Calculated properties

* ordered MgSn0.5Ge0.5N2 in Pmn21, no. 31, aluminum incorporated on the magnesium sublattice (Al_Mg): HSE06 ε(0/+1) − E_v 2.70 eV, E_c − ε(0/+1) 0.03 eV